The band of the antisymmetric Si-O stretch of O bonded to Mg and two Si (mixed with the bend of OH bonded to Si; 2 modes per cell) at the reacting site before the step Mg-O-H* + HfCl4 → Mg-O-HfCl3* + HCl (earlier: MgCp2 binds at O-H and loses Cp as CpH, then H2O replaces the grafted group's Cp with OH, releasing CpH) on SiO<sub>2</sub>(101) (α-cristobalite, 4.9 single silanols/nm²) (1.6 nm² cell) was studied in PBEsol (remark: other bonds also changed, which the equation doesn't show), where its average length of the bonds undergoing the stretching vibration equals 1.665 Å.